compound & symmetry & theory & result \\
\hline
Ga₉Ni₃Sc₂ & C2/c, No. 15 & r2SCAN meta-GGA & resistivity times mean free path along worst axis 28.6 ×10⁻¹⁶ Ω m² \\
CoNi14Al & Amm2 & r2SCAN meta-GGA & resistivity times mean free path along worst axis 11.3 ×10⁻¹⁶ Ω m²; spin polarisation of current 61 % \\
ZnAg₂Zr₃ & P4/mmm, No. 123 & r2SCAN meta-GGA & resistivity times mean free path along worst axis 31.1 ×10⁻¹⁶ Ω m²; spin polarisation of current -6 % \\
NiRh2S2 & Ibam & r2SCAN meta-GGA & resistivity times mean free path along worst axis 73.6 ×10⁻¹⁶ Ω m² \\
Cu3Au2Ga & Cmmm & r2SCAN meta-GGA & resistivity times mean free path along worst axis 9.56 ×10⁻¹⁶ Ω m² \\
Sc₁₀B₂Cl₁₅ & P-1, No. 2 & r2SCAN meta-GGA & resistivity times mean free path along worst axis 171 ×10⁻¹⁶ Ω m² \\
Co₅Fe₆WY & Imm2, No. 44 & r2SCAN meta-GGA & resistivity times mean free path along worst axis 34.7 ×10⁻¹⁶ Ω m²; spin polarisation of current 28 % \\
Zn₆RhNiBa₂ & R-3m, No. 166 & r2SCAN meta-GGA & resistivity times mean free path along worst axis 39.1 ×10⁻¹⁶ Ω m² \\
PbPd₂Lu₂ & P4/mbm, No. 127 & r2SCAN meta-GGA & resistivity times mean free path along worst axis 18.3 ×10⁻¹⁶ Ω m² \\
PdNi₃Ti₂HfAs₄ & Pm, No. 6 & r2SCAN meta-GGA & resistivity times mean free path along worst axis 172 ×10⁻¹⁶ Ω m² \\
Hf₃PN₆ & Cmc2₁, No. 36 & r2SCAN meta-GGA & resistivity times mean free path along worst axis 923 ×10⁻¹⁶ Ω m² \\
alpha-cerium dicarbide & - & r2SCAN meta-GGA & resistivity times mean free path along worst axis 26.7 ×10⁻¹⁶ Ω m² \\